formula, case, theory, remark, result
amorphous In-Ga oxide (In:Ga = 1:1), "O atom (bonded to 3 In; 1.54 Å from the defect) at interstitial H (charge -1; as a hydroxyl; nearest metals Ga at 2.3 Å, In at 2.5 Å, In at 2.7 Å, In at 2.7 Å and In at 2.9 Å)", LAK on r2SCAN geometries, "such values missed their lab check; a learned potential made the glass; metals trap two of the electrons, and in HSE06 such forms are almost never as stable as charge +1", NQCC C_Q for ¹⁷O 3.42 MHz
gaseous RuCl2(CO)3, 10 Pa in 100 Pa of N2, unimolecular rate theory on ωB97M-V//PBE0-D3(BJ), this method missed its lab check on main-group rates; faster routes may be missing, log10 of the upper limit to the total single-step unimolecular decomposition rate in s⁻¹ at 100 °C 6.9; log10 of the upper limit to the total single-step unimolecular decomposition rate in s⁻¹ at 200 °C 6.9; log10 of the upper limit to the total single-step unimolecular decomposition rate in s⁻¹ at 300 °C 6.8; log10 of the upper limit to the total single-step unimolecular decomposition rate in s⁻¹ at 400 °C 6.8